LaGaSn (P6/mmm)
functional: AM05
electronic DOS in a window of about ±0.2 eV centered on the Fermi energy: 0.368 states/eV per atom

Co₄MoHf₅ (P4/mmm), [100], [001] shear strain component = +1.5%
functional: DFT (LDA)
electronic DOS in a window of about ±0.2 eV centered on the Fermi energy: 1.006 states/eV per atom
spin polarisation in the vicinity of the Fermi level: -1.88 %
maximum local spin moment: 0.505 μB

Cu₂Pt₃Rh₂ (R3m), at p = 8 GPa
functional: DFT-PBEsol
electronic DOS in a window of about ±0.2 eV centered on the Fermi energy: 1.207 states/eV per atom

Ti5Ta4Pt (P4/mmm)
functional: DFT-r2SCAN
electronic DOS in a window of about ±0.2 eV centered on the Fermi energy: 1.527 states/eV per atom

Zr2PdSi2 (Immm), at 6 GPa
functional: r2SCAN+rVV10
electronic DOS in a window of about ±0.2 eV centered on the Fermi energy: 0.546 states/eV per atom

Pt₂NbCd (P4/mmm)
functional: DFT-PBEsol
electronic DOS in a window of about ±0.2 eV centered on the Fermi energy: 0.408 states/eV per atom
Fermi velocity averaged over the Fermi surface: 6.261 10⁵ m/s

SnCu₅ (Cmmm), at p = 12 GPa
functional: GAM
electronic DOS in a window of about ±0.2 eV centered on the Fermi energy: 0.268 states/eV per atom

Bi₃Cd₄Cs (P4/mmm), uniaxial [110] strain of +1.2%
functional: AM05
electronic DOS in a window of about ±0.2 eV centered on the Fermi energy: 0.186 states/eV per atom

UAs (Pm-3m)
functional: DFT-PBEsol
electronic DOS in a window of about ±0.2 eV centered on the Fermi energy: 2.359 states/eV per atom
Fermi velocity averaged over the Fermi surface: 1.355 10⁵ m/s
spin polarisation in the vicinity of the Fermi level: 81.03 %
Voigt–Reuss–Hill shear modulus: 31.57 GPa
Hill-averaged Young's modulus: 86.49 GPa
C11: 179.7 GPa

Ni₃Pt₂Co₂ (C2/m), uniaxially strained by +2.4% along [010], zero transverse strain
functional: DFT-HSE06
remark: doubtful: it relaxed to a cell whose proportions differ from the given one's by over 8%
electronic DOS in a window of about ±0.2 eV centered on the Fermi energy: 0.281 states/eV per atom
spin polarisation in the vicinity of the Fermi level: -19.62 %
maximum local spin moment: 2.375 μB
energy difference ΔE with respect to the unstrained lattice: 4.757 meV per atom
stress along the uniaxial loading direction (positive for tension): 4.881 GPa

Au₆PtCoMn (Cm)
functional: DFT (LDA)
electronic DOS in a window of about ±0.2 eV centered on the Fermi energy: 0.901 states/eV per atom
spin polarisation in the vicinity of the Fermi level: -65.04 %
maximum local spin moment: 3.941 μB

SnFe₇ (I4/mmm)
functional: DFT-PBEsol
electronic DOS in a window of about ±0.2 eV centered on the Fermi energy: 0.845 states/eV per atom
spin polarisation in the vicinity of the Fermi level: -10.84 %
maximum local spin moment: 2.442 μB

Al₂Cd₃Sr (P6/mmm)
functional: DFT-PBEsol
electronic DOS in a window of about ±0.2 eV centered on the Fermi energy: 0.353 states/eV per atom

Ta₂FeKO₆ (Fm3̄m)
functional: DFT-PBEsol
remark: not the ground state; doubtful
electronic DOS in a window of about ±0.2 eV centered on the Fermi energy: 0.852 states/eV per atom

AlZrHf₅As₂ (Amm2)
functional: rev-vdW-DF2
electronic DOS in a window of about ±0.2 eV centered on the Fermi energy: 0.281 states/eV per atom

Ce₂N₂Cl₅ (Cmmm), at p = 4 GPa
functional: DFT-HSE06
remark: doubtful
electronic DOS in a window of about ±0.2 eV centered on the Fermi energy: 0.398 states/eV per atom

MnNb₇ (I4/mmm)
functional: DFT-r2SCAN
electronic DOS in a window of about ±0.2 eV centered on the Fermi energy: 1.034 states/eV per atom

ε-trinickel nitride, uniaxial [11̄00] strain of +1%
functional: DFT-HSE06
electronic DOS in a window of about ±0.2 eV centered on the Fermi energy: 0.327 states/eV per atom

Mo₄W₃ (Fmm2), at p = 4 GPa
functional: MS-B86bl
electronic DOS in a window of about ±0.2 eV centered on the Fermi energy: 0.551 states/eV per atom

FeMn₃B₃C (Pm)
functional: DFT-HSE06
remark: doubtful: it relaxed to a cell whose proportions differ from the given one's by over 8%
electronic DOS in a window of about ±0.2 eV centered on the Fermi energy: 0.214 states/eV per atom
spin polarisation in the vicinity of the Fermi level: -4.28 %
maximum local spin moment: 3.435 μB

CaCu4In2Sn (R-3m), on the lattice of CaPd4In2Sn
functional: HSE03
electronic DOS in a window of about ±0.2 eV centered on the Fermi energy: 0.358 states/eV per atom

CuCN2 (R-3m)
functional: vdW-DF3-opt1
electronic DOS in a window of about ±0.2 eV centered on the Fermi energy: 0.493 states/eV per atom
Fermi velocity averaged over the Fermi surface: 3.857 10⁵ m/s

Ni₂PtTiGe₂ (P4mm)
functional: DFT-PBEsol
electronic DOS in a window of about ±0.2 eV centered on the Fermi energy: 1.074 states/eV per atom
Voigt–Reuss–Hill shear modulus: 35.74 GPa
Hill-averaged Young's modulus: 100.6 GPa
C11: 218.8 GPa
C12: 145.6 GPa
C13: 161.8 GPa

BiIn₂Te (P4/mmm)
functional: optB86b-vdW
electronic DOS in a window of about ±0.2 eV centered on the Fermi energy: 0.404 states/eV per atom
Fermi velocity averaged over the Fermi surface: 9.161 10⁵ m/s

InGaFe₆ (P4/mmm)
functional: DFT-PBEsol
electronic DOS in a window of about ±0.2 eV centered on the Fermi energy: 0.463 states/eV per atom
spin polarisation in the vicinity of the Fermi level: -32.33 %
Voigt–Reuss–Hill shear modulus: 69.87 GPa
Hill-averaged Young's modulus: 185.8 GPa
C11: 225.8 GPa
C12: 158.2 GPa

GaPdSr (P6̄2m)
functional: MS0
electronic DOS in a window of about ±0.2 eV centered on the Fermi energy: 0.517 states/eV per atom

NbVS2Se2 (P-3m1)
functional: rMS-RPBEl
electronic DOS in a window of about ±0.2 eV centered on the Fermi energy: 0.570 states/eV per atom
spin polarisation in the vicinity of the Fermi level: 39.38 %
maximum local spin moment: 1.327 μB

NiGe (nickel monogermanide) (F4̄3m)
functional: DFT (LDA)
electronic DOS in a window of about ±0.2 eV centered on the Fermi energy: 0.504 states/eV per atom
Fermi velocity averaged over the Fermi surface: 8.104 10⁵ m/s
total energy with respect to the P213 structure: 532.2 meV per atom

Pt₃V (P6₃/mmc), ↑↓↑↓ spin stacking of (0001) planes
functional: PBEsol+SOC
electronic DOS in a window of about ±0.2 eV centered on the Fermi energy: 1.101 states/eV per atom
maximum local spin moment: 0.612 μB
maximum absolute site-resolved orbital moment m_orb: 0.019 μB
expt.: Pt3V (phase not stated): ordered moment 1 μB (for V, 1.7 K, atomically ordered)

MgCuNiIn (F-43m)
functional: DFT (LDA)
electronic DOS in a window of about ±0.2 eV centered on the Fermi energy: 0.354 states/eV per atom
Fermi velocity averaged over the Fermi surface: 9.049 10⁵ m/s

Cu₂Ni₇ (C2/m)
functional: WC
electronic DOS in a window of about ±0.2 eV centered on the Fermi energy: 1.510 states/eV per atom
spin polarisation in the vicinity of the Fermi level: -72.65 %
maximum local spin moment: 0.535 μB

FeCo2Rh (Pmm2)
functional: DFT (LDA)
remark: not the ground state
electronic DOS in a window of about ±0.2 eV centered on the Fermi energy: 1.603 states/eV per atom
Fermi velocity averaged over the Fermi surface: 2.063 10⁵ m/s
spin polarisation in the vicinity of the Fermi level: 10.91 %
maximum local spin moment: 2.153 μB